With r²SCAN+U, we obtain for SnVO4 (P-1) a shear modulus G of 100 GPa and a Young's modulus E of 259 GPa.
With r2SCAN, we obtain for Hf3Zr3N (Fd-3m) a shear modulus G of 49 GPa and a Young's modulus E of 128 GPa.
Calculations on cubic AlRbO$_2$ (Fd-3m) with r2SCAN yield a shear modulus G of 47 GPa and a Young's modulus E of 122 GPa.
With r²SCAN+rVV10, we obtain for La4ZnTe3 (Pm-3m) a shear modulus G of 29 GPa and a Young's modulus E of 74 GPa.
With r2SCAN, we obtain for hexagonal Fe$_4$BaO$_7$ (P6$_3$/m) a shear modulus G of 54 GPa and a Young's modulus E of 144 GPa.
With r2SCAN, we obtain for monoclinic ordered Zr$_{0.5}$Ti$_{0.5}$Mn$_2$ (C2/m) a shear modulus G of 84 GPa and a Young's modulus E of 188 GPa.
Calculations on monoclinic Mo$_3$Cs$_2$O$_{10}$ (C2/c) with r2SCAN yield a shear modulus G of 8 GPa and a Young's modulus E of 22 GPa.
With r2SCAN, we obtain for hexagonal Ti$_3$GeN$_2$ (P6$_3$/mmc) a shear modulus G of 124 GPa and a Young's modulus E of 311 GPa.
With r²SCAN+U, we obtain for orthorhombic Cu$_{24}$PbBa$_7$O$_{32}$ (Fmmm) a shear modulus G of 41 GPa and a Young's modulus E of 106 GPa.
Calculations on trigonal V$_4$Ga$_2$O$_9$ (P-3c1) with r2SCAN yield a shear modulus G of 95 GPa and a Young's modulus E of 250 GPa.
Calculations on tetragonal MgNaP (P4/nmm) with r²SCAN+rVV10 yield a shear modulus G of 26 GPa and a Young's modulus E of 64 GPa.
With r²SCAN+rVV10, we obtain for hexagonal RhNiMg$_4$ (P6$_2$22) a shear modulus G of 31 GPa and a Young's modulus E of 83 GPa.
Calculations on Hf6CoBi2 (P-62m) with r2SCAN yield a shear modulus G of 67 GPa and a Young's modulus E of 169 GPa.
Calculations on orthorhombic Ni$_3$B (Pnma) with PBEsol yield a shear modulus G of 90 GPa and a Young's modulus E of 242 GPa.
Calculations on Tl2WO4 (C2) with r2SCAN yield a shear modulus G of 10 GPa and a Young's modulus E of 27 GPa.
With r2SCAN, we obtain for monoclinic Fe$_6$BP (C2) a shear modulus G of 77 GPa and a Young's modulus E of 204 GPa.
With r2SCAN, we obtain for D03 Co$_3$Fe a shear modulus G of 104 GPa and a Young's modulus E of 267 GPa.
With r2SCAN, we obtain for Rh5Ga2As (Pbam) a shear modulus G of 75 GPa and a Young's modulus E of 200 GPa.
With r2SCAN, we obtain for orthorhombic NiRb$_2$As$_2$ (Cmcm) a shear modulus G of 12 GPa and a Young's modulus E of 30 GPa.
Calculations on hexagonal Au$_3$Pd$_2$Ca (P6/mmm) with r2SCAN yield a shear modulus G of 45 GPa and a Young's modulus E of 121 GPa.
Calculations on tetragonal BiSn$_2$In (I-42d) with r²SCAN+rVV10 yield a shear modulus G of 16 GPa and a Young's modulus E of 43 GPa.
With r2SCAN, we obtain for tetragonal Sn$_2$TiO$_6$ (P4$_2$/mnm) a shear modulus G of 104 GPa and a Young's modulus E of 270 GPa.
With r2SCAN, we obtain for triclinic Nb$_7$TiZr$_8$C$_{16}$ (P-1) a shear modulus G of 197 GPa and a Young's modulus E of 474 GPa.
With r2SCAN, we obtain for trigonal ReInSrO$_6$ (P-31c) a shear modulus G of 37 GPa and a Young's modulus E of 97 GPa.
Calculations on Y3SiS2 (Immm) with r2SCAN yield a shear modulus G of 58 GPa and a Young's modulus E of 142 GPa.
Calculations on Sn23Ge8RuTe32 (Cm) with r²SCAN+rVV10 yield a shear modulus G of 22 GPa and a Young's modulus E of 56 GPa.
With r2SCAN, we obtain for orthorhombic CuPtLa$_2$ (Pmc2$_1$) a shear modulus G of 16 GPa and a Young's modulus E of 45 GPa.
With r2SCAN, we obtain for TaNb7Si8O32 (I-42m) a shear modulus G of 85 GPa and a Young's modulus E of 225 GPa.
With r2SCAN, we obtain for orthorhombic RuSr$_{23}$Ba$_8$O$_{32}$ (Pmmm) a shear modulus G of 49 GPa and a Young's modulus E of 123 GPa.
Calculations on Sc3Al2B2 (Cmmm) with r2SCAN yield a shear modulus G of 93 GPa and a Young's modulus E of 218 GPa.
With r2SCAN, we obtain for rhombohedral Sr$_3$ScB$_3$O$_9$ (R-3) a shear modulus G of 48 GPa and a Young's modulus E of 123 GPa.
Calculations on Na4Sn3S8 (C2/c) with r2SCAN yield a shear modulus G of 13 GPa and a Young's modulus E of 34 GPa.